Computed values

Crystal & Space group & Case & Theory & Result & experimental value \\
\hline
Ti2V3Mo & R-3m & - & DFT-HSE06 & lowest optical-branch frequency at the BZ center (negative for an imaginary mode) 155.3 cm^-1 & - \\
monoclinic Ba$_4$Se$_3$ & #12 & with the lattice vectors of Sr$_4$Se$_3$ & DFT-r2SCAN & calculated energy gap 0.00 eV & - \\
rock-salt NaCl & - & - & DFT-PBEsol & bulk modulus K 27 GPa & bulk modulus 24 GPa (300 K) \\
orthorhombic BaSi2 & Pnma & -0.75% biaxial strain in the (010) plane & DFT-HSE06 & calculated energy gap 1.35 eV & unstrained BaSi2 (orthorhombic BaSi2 type, Pnma): band gap 1.3 eV (300 K, indirect) \\